Formula & System & Functional & Remark & Result \\
\hline
amorphous SiO$_2$ (4.1 OH/nm²) & etch step (*O)2SiF(OH) + HF(g) + H2O(g) → (*O)SiF2(OH) + *OH + H2O(g) (HF breaking the Si-O back bond, with H2O as the proton's relay), starting geometry around one Si atom: Si-F bond of 1.59 Å, Si-O bonds of 1.59, 1.61 and 1.63 Å, in a cell of 1.45 nm² & rev-vdW-DF2//r2SCAN+rVV10 & r2SCAN+rVV10 missed its lab check on barriers; one patch of a glass that a learned potential made; one site of one small amorphous model; the reference surface relaxed to a lower form; the surface is metastable, as it has a lower form & energy barrier referenced to an intermediate 0.44 eV; energy of the TS referenced to the separated reactants -0.75 eV; E$_a$,rev (from an intermediate) 0.37 eV \\
Si(100)-(2×1), with one H on each dimer atom, carrying the product of MoO2Br2 → MoOBr2(H)* + O* (with what it took from the surface in brackets) & reaction MoHOBr2* + H2 → MoH2Br2(OH)*, slab cell with a surface area of 1.18 nm² & HSE06-D3(BJ)//r2SCAN+rVV10 & not checked against measurements; a higher saddle may lie on the way & activation energy from the adsorbed state 1.53 eV; transition-state energy referenced to the reactants at infinite separation 1.44 eV \\